Computed values

| Formula | Space group | Method | ε1 at 633 nm | Optical dielectric constant (imaginary part, 633 nm) |
|---|---|---|---|---|
| Rh2PtSb | P4/mmm | DFT (r2SCAN) | 7.2 | 53 |
| Ca₂Ag₇ | #63 | DFT (r2SCAN) | -15 | 6.2 |